Q: What does rigid-ion Morse (force field) give for orthorhombic strontium zirconium titanium oxide (Sr2ZrTiO6) in No. 38 (started as Amm2) (remark: doubtful)?
A: The bulk modulus B_0 is 175 GPa.

Task: estimate the GW (G₀W₀@PBE) result for cubic vanadium ruthenium antimonide (VRuSb) in No. 216 (on the lattice of NbRuSb).
Answer: computed minimum direct energy gap 1.294 eV

Task: estimate the PBEsol result for In2CuSn in Fm-3m (on the lattice of Ag2CuSn) (remark: doubtful).
Answer: electronic DOS in a window of about ±0.2 eV centered on the Fermi energy 0.448 states/eV per atom and average band velocity magnitude at E_F 9.552 10⁵ m/s

Task: estimate the PBEsol result for rhombohedral Al2CS in No. 160 (+1% uniaxial strain along [1-100]).
Answer: V/N 15 Å³/atom